crystal	symmetry	case	theory	mean isomer shift against EuF3 [mm/s]
EuAuGe	No. 44	151Eu Mössbauer resonance	r2SCAN meta-GGA	-9.0
LiEu2Al(CN2)4	C2/c	151Eu Mössbauer spectrum	r2SCAN meta-GGA	-12.8
Eu$_3$Al$_2$As$_4$	No. 15	151Eu Mössbauer resonance	r²SCAN+rVV10	-10.6
Eu3Al2Ge4	C2/m	151Eu Mössbauer spectrum	r2SCAN meta-GGA	-9.5
CaEuFeSbO$_6$	No. 6	151Eu Mössbauer resonance	r2SCAN meta-GGA	-7.7
NaEu$_2$AlP$_3$	No. 12	151Eu Mössbauer resonance	r2SCAN meta-GGA	-10.3
Eu$_3$Bi$_2$S$_4$F$_4$	No. 139	151Eu Mössbauer resonance	r²SCAN+rVV10	-10.8
Eu$_3$O(OH)$_4$	No. 164	151Eu Mössbauer resonance	r²SCAN+rVV10	-11.0